## LaBiAl2O6 (Imm2)
r2SCAN shifted to the HSE06 gap + SOC results
refractive index in the long-wavelength limit: 2.19
electronic part of the relative permittivity (εel): 4.80
index of refraction n for 589 nm light: 2.26
birefringence in the long-wavelength limit: 0.042
birefringence at 589 nm: 0.049
Abbe number: 26

## NbVCo2Ge2 (Pm)
r2SCAN shifted to the HSE06 gap results
refractive index in the long-wavelength limit: 4.42
electronic part of the relative permittivity (εel): 19.5
index of refraction n for 589 nm light: 6.02
birefringence in the long-wavelength limit: 0.014
birefringence at 589 nm: 0.138
direct absorption onset at α = 1 μm⁻¹: 2.06 eV

## Bi(AsF6)F2 (P21/m)
r2SCAN+rVV10 shifted to the HSE06 gap results
refractive index in the long-wavelength limit: 1.59
electronic part of the relative permittivity (εel): 2.52
index of refraction n for 589 nm light: 1.60
birefringence in the long-wavelength limit: 0.026
birefringence at 589 nm: 0.027
Abbe number: 53

## BaCaPI (R3m)
r2SCAN+rVV10 shifted to the HSE06 gap results
refractive index in the long-wavelength limit: 2.36
electronic part of the relative permittivity (εel): 5.59
index of refraction n for 589 nm light: 2.67
birefringence in the long-wavelength limit: 0.003
birefringence at 589 nm: 0.054
direct absorption onset at α = 1 μm⁻¹: 2.28 eV

## K2Si2O5 (Cc)
r2SCAN shifted to the HSE06 gap results
refractive index in the long-wavelength limit: 1.53
electronic part of the relative permittivity (εel): 2.34
index of refraction n for 589 nm light: 1.54
birefringence in the long-wavelength limit: 0.010
birefringence at 589 nm: 0.010
Abbe number: 74
experimental value: K2Si2O5 (phase not stated): refractive index = 1.502

## TlTcHBr6 (P1)
r2SCAN+rVV10 shifted to the HSE06 gap results
refractive index in the long-wavelength limit: 2.22
electronic part of the relative permittivity (εel): 4.92
index of refraction n for 589 nm light: 2.45
birefringence in the long-wavelength limit: 0.186
birefringence at 589 nm: 0.269
direct absorption onset at α = 1 μm⁻¹: 2.37 eV

## Rb2MgFeH6 (P-3m1)
r2SCAN shifted to the HSE06 gap results
refractive index in the long-wavelength limit: 1.70
electronic part of the relative permittivity (εel): 2.91
index of refraction n for 589 nm light: 1.74
birefringence in the long-wavelength limit: 0.080
birefringence at 589 nm: 0.094
Abbe number: 28

## KNaCdSnS4 (I-4)
r2SCAN+rVV10 shifted to the HSE06 gap results
refractive index in the long-wavelength limit: 2.14
electronic part of the relative permittivity (εel): 4.56
index of refraction n for 589 nm light: 2.24
birefringence in the long-wavelength limit: 0.121
birefringence at 589 nm: 0.127
Abbe number: 14

## HgCd4F10 (R-3m)
r2SCAN shifted to the HSE06 gap + SOC results
refractive index in the long-wavelength limit: 1.63
electronic part of the relative permittivity (εel): 2.66
index of refraction n for 589 nm light: 1.65
birefringence in the long-wavelength limit: 0.000
birefringence at 589 nm: 0.001
Abbe number: 51

## CsFePO4·6H2O (P1)
r2SCAN+U shifted to the HSE06 gap results
refractive index in the long-wavelength limit: 1.54
electronic part of the relative permittivity (εel): 2.36
index of refraction n for 589 nm light: 1.55
birefringence in the long-wavelength limit: 0.009
birefringence at 589 nm: 0.009
Abbe number: 67

## Na2BaSnS4 (I-42m)
r2SCAN+rVV10 shifted to the HSE06 gap results
refractive index in the long-wavelength limit: 2.11
electronic part of the relative permittivity (εel): 4.45
index of refraction n for 589 nm light: 2.20
birefringence in the long-wavelength limit: 0.001
birefringence at 589 nm: 0.002
Abbe number: 16

## NaGeVS3 (P21/m)
r2SCAN+rVV10 shifted to the HSE06 gap results
refractive index in the long-wavelength limit: 2.98
electronic part of the relative permittivity (εel): 8.88
index of refraction n for 589 nm light: 3.02
birefringence in the long-wavelength limit: 0.657
birefringence at 589 nm: 1.352
direct absorption onset at α = 1 μm⁻¹: 1.18 eV

## PuI2Cl (Immm)
r2SCAN+rVV10 shifted to the HSE06 gap results
refractive index in the long-wavelength limit: 1.93
electronic part of the relative permittivity (εel): 3.74
index of refraction n for 589 nm light: 1.99
birefringence in the long-wavelength limit: 0.187
birefringence at 589 nm: 0.227
direct absorption onset at α = 1 μm⁻¹: 3.30 eV

## Ti4O7 (P1)
r2SCAN+U shifted to the HSE06 gap results
refractive index in the long-wavelength limit: 2.75
electronic part of the relative permittivity (εel): 7.54
index of refraction n for 589 nm light: 1.80
birefringence in the long-wavelength limit: 0.372
birefringence at 589 nm: 0.546
direct absorption onset at α = 1 μm⁻¹: 1.26 eV

## LiMg4Os2H13 (P63/mmc)
r2SCAN shifted to the HSE06 gap results
refractive index in the long-wavelength limit: 2.07
electronic part of the relative permittivity (εel): 4.28
index of refraction n for 589 nm light: 2.11
birefringence in the long-wavelength limit: 0.049
birefringence at 589 nm: 0.055
Abbe number: 33

## Cs2RbBiCl6 (P21/c)
r2SCAN+rVV10 shifted to the HSE06 gap results
refractive index in the long-wavelength limit: 1.74
electronic part of the relative permittivity (εel): 3.04
index of refraction n for 589 nm light: 1.78
birefringence in the long-wavelength limit: 0.012
birefringence at 589 nm: 0.013
Abbe number: 26